First-principles data

Formula; System; Functional; Result
initially bare Mo(100), then modified (added N: 2.5 per nm²); recoil ejection of N from the surface, kick along the outward normal to the N atom, which has 5 N-Mo bonds to the surface and is outermost, 0.79 nm² cell at 0 K, one trajectory after a recoil of 7.974 eV; r2SCAN molecular dynamics; "N restoring force (t = 5.28 fs) 4.08 eV/Å; N restoring force (t = 11.43 fs) 4.88 eV/Å; N restoring force (t = 18.12 fs) 3.78 eV/Å; N restoring force (t = 30 fs) 1.36 eV/Å; N restoring force (t = 46.42 fs) 0.46 eV/Å; N restoring force (t = 68.87 fs) 0.20 eV/Å"
initially bare Cu(110), then modified (added N: 1.4 per nm²); recoil ejection of N from the surface, kick along the outward normal to the N atom, which has 5 N-Cu bonds to the surface and is outermost, 0.72 nm² cell at 0 K, one trajectory after a recoil of 4.789 eV; r2SCAN molecular dynamics; "N restoring force (t = 6.83 fs) 2.76 eV/Å; N restoring force (t = 14.98 fs) 3.23 eV/Å; N restoring force (t = 26.64 fs) 1.47 eV/Å; N restoring force (t = 40.11 fs) 0.69 eV/Å; N restoring force (t = 62.56 fs) 0.26 eV/Å"